Simulation summary

surface reaction Zn(C₂H₅)(ads) + H(ads) → Zn(ads) + C₂H₆(ads) on Rh(111) by harmonic transition-state theory on RPBE//rev-vdW-DF2 (remark: a lower path, on which other bonds change too, may exist) → log10 of the forward rate constant in s⁻¹ at 200 °C, per site at unit coverages -1.8, log10 of the forward rate constant in s⁻¹ at 300 °C, per site at unit coverages 0.7, log10 of the forward rate constant in s⁻¹ at 400 °C, per site at unit coverages 2.5, log₁₀(k_−1/s⁻¹), reverse step, per site with θ = 1 for each reacting adsorbate, T = 300 °C 1.0